Q: What does DD-PBE0 on HSE06 geometries give for S on N's site next to Zr on Al's site in wurtzite AlN [P63mc] (charge +1, spin 1/2, about Cs symmetry, nucleus: N with 3 Al at 1.85 to 1.87 Å and 1 Zr at 2.13 Å, 2.13 Å from the atom with the most spin)?
A: The isotropic hyperfine parameter A_iso of ¹⁴N is -0.86 MHz, the ¹⁴N anisotropic hyperfine constant b (A∥ = a + 2b) is 2.26 MHz, the e²Qq/h (¹⁴N) is -0.66 MHz and the local spin population from Voronoi analysis is 0.055 electrons.